At the LAK on r2SCAN geometries level, a Zn atom (bonded to 4 O; 3.55 Å from the defect) at an O vacancy holding two H (charge +2; as one H on metal and a hydroxyl; the missing O was bonded to 4 Zn; nearest metals Zn at 1.7 Å, Zn at 2.0 Å, Zn at 2.2 Å, Zn at 2.6 Å and In at 3.1 Å) in amorphous In-Zn oxide (In:Zn = 1:5) (remark: such values missed their lab check; a learned potential made the glass; includes a lasting rearrangement of the glass) shows a ⁶⁷Zn quadrupole coupling C_Q (eQV_zz/h) of -52.2 MHz.

At the LAK on r2SCAN geometries level, a Zn atom (bonded to 4 O; 2.73 Å from the defect) at an O vacancy (charge +2; the missing O was bonded to 3 Zn; nearest metals Zn at 2.1 Å, Zn at 2.7 Å, Zn at 2.7 Å, Ga at 3.2 Å and Zn at 3.3 Å) in a-Ga-Zn-O (cation ratio Ga:Zn = 1:2) (remark: such values missed their lab check; a learned potential made the glass; includes a lasting rearrangement of the glass; the sign means little, as η is near 1) shows a ⁶⁷Zn quadrupole coupling C_Q (eQV_zz/h) of -30.6 MHz.

At the DFT (r2SCAN) level, a Zn atom (bonded to 4 O; 3.24 Å from the defect) at an O vacancy (charge +2; the missing O was bonded to 1 Ga and 2 Zn; nearest metals Ga at 2.4 Å, Zn at 2.7 Å, Zn at 2.7 Å, Zn at 2.7 Å and Zn at 2.8 Å) in a-Ga-Zn-O (cation ratio Ga:Zn = 1:5) (remark: such values missed their lab check; a learned potential made the glass) shows a ⁶⁷Zn quadrupole coupling C_Q (eQV_zz/h) of -9.6 MHz and an EFG asymmetry parameter η of 0.67.

At the HSE06 on r2SCAN geometries level, a Zn atom (bonded to 5 O; 3.86 Å from the defect) at an O vacancy with one H 2.5 Å away (charge -1; as H on metal; the missing O was bonded to 1 In and 3 Zn; the metals nearest to the vacant site are Zn at 1.5 Å, Zn at 1.7 Å, In at 2.1 Å, Zn at 2.1 Å and Zn at 3.1 Å) in amorphous In-Zn oxide (In:Zn = 1:3) (remark: such values missed their lab check; a learned potential made the glass; it may ionize in a larger cell; metals trap two of the electrons, and in HSE06 such forms are almost never as stable as charge +1; the sign means little, as η is near 1) shows a ⁶⁷Zn quadrupole coupling C_Q (eQV_zz/h) of 12.2 MHz.